## Sn2ZrS6, sheet
MS0 results
calculated smallest direct gap: 1.857 eV

## Ti$_{3}$ZrC$_{3}$ (Cmcm, No. 63)
HSE results
energy of formation: -0.9 eV/atom

## cubic double perovskite Sr$_{2}$AlNbO$_{6}$, +2.4% uniaxial strain along [111]
GGA-PBEsol results
remark: doubtful: the result may have an error that comes from the set-up or the analysis
hole mass (harmonic mean over directions): 1.169 m_e

## In2Ga3N2Sb3 (R3m)
PET-MAD-S 1.6 (machine-learned potential) results
energy of formation: 0.1 eV/atom